tetragonal Sc2SeI4 (No. 139), on the lattice of Tl2SeI4; LDA; density of states within about 0.2 eV of the Fermi level: 2.852 states/eV per atom
rhombohedral BaPd2Sn (No. 166); r2SCAN; density of states within about 0.2 eV of the Fermi level: 0.583 states/eV per atom; mean Fermi velocity: 6.198 10⁵ m/s
tetragonal Ti2W (No. 139), +3% biaxial strain in the (001) plane; HISS; density of states within about 0.2 eV of the Fermi level: 1.089 states/eV per atom; mean Fermi velocity: 3.308 10⁵ m/s; energy relative to the unstrained cell: 16.99 meV/atom; mean in-plane stress, positive in tension: 5.242 GPa
FeB-type HfB; BEEF-vdW; density of states within about 0.2 eV of the Fermi level: 0.436 states/eV per atom